| Formula | Symmetry | System | Theory | Remark | Result |
|---|---|---|---|---|---|
| tetragonal BaTiO3 | P4mm | Cu on Ba's site | r2SCAN with HSE06 band edges | By its imaginary polar vibration the perfect crystal would distort at 0 K, and these numbers are for the undistorted form | ZPL (e⁻ capture at q = +1) 1.93 eV; Franck–Condon shift for electron capture at charge +1 1.03 eV; ⟨ħω⟩ (e⁻ capture, initial q = +1) 71 meV; Huang–Rhys factor S (lower bound, electron capture, q = +1) 14.5; classical NMP barrier (e⁻ capture, initial charge state +1) 0.20 eV; luminescence band maximum for radiative capture of an electron by the defect with charge +1 0.91 eV |
| Ca2SiB2O7 | P-421m | Si vacancy | r2SCAN with HSE06 band edges | further charges may be stable | ZPL (e⁻ capture at q = -2) 3.89 eV; Franck–Condon shift for electron capture at charge -2 4.22 eV; ⟨ħω⟩ (e⁻ capture, initial q = -2) 80 meV; Huang–Rhys factor S (lower bound, electron capture, q = -2) 52.6; classical NMP barrier (e⁻ capture, initial charge state -2) 0.01 eV |
| PbZrO3 | Pbam | niobium incorporated on the zirconium sublattice | hybrid DFT (HSE06) | - | zero-phonon line for hole capture in charge state 0 3.26 eV; lattice reorganization energy λ (h⁺ capture, initial q = 0) 0.97 eV; average phonon energy ⟨ħω⟩ for hole trapping at a defect of charge 0 79 meV; lower bound on the Huang–Rhys factor S for hole capture in charge state 0 12.2; classical barrier ΔE_b for non-radiative hole capture in the 0 charge state 1.37 eV; E_em (radiative h⁺ capture, initial charge 0) 2.30 eV |
| TiSnO3 | P2_1/m | chlorine incorporated on the oxygen sublattice, atomic position 2e: 0.81, 0.25, 0.33 | r2SCAN+rVV10 with HSE06 band edges | - | zero-phonon line for hole capture in charge state 0 1.99 eV; lattice reorganization energy λ (h⁺ capture, initial q = 0) 0.62 eV; average phonon energy ⟨ħω⟩ for hole trapping at a defect of charge 0 74 meV; lower bound on the Huang–Rhys factor S for hole capture in charge state 0 8.4; classical barrier ΔE_b for non-radiative hole capture in the 0 charge state 0.76 eV; E_em (radiative h⁺ capture, initial charge 0) 1.37 eV |